## ordered Na$_{0.5}$Li$_{0.5}$BH$_{4}$ in P3m1
HSE06 results
average volume per atom: 9 Å³ per atom

## O$_{8}$P$_{2}$Rb$_{2}$V in Pnma
r2SCAN+U results
E$_{f}$: -2.6 eV/atom